Simulation summary

We ran r2SCAN+rVV10 on CrSb7As24Te48 in Cm and found that its D<sub>calc</sub> is 5.91 g/cm³, its formation energy with respect to competing phases is 25 meV atom⁻¹ and its crystal binding energy relative to isolated atoms is 2.74 eV per atom.
We ran r2SCAN+U on monoclinic FeAsO<sub>4</sub> and found that its D<sub>calc</sub> is 4.30 g/cm³ and its formation energy with respect to competing phases is -30 meV atom⁻¹. In the lab, FeAsO4 (P21/c) shows a density of 4.32 g/cm³ (monoclinic, single crystal, specific gravity).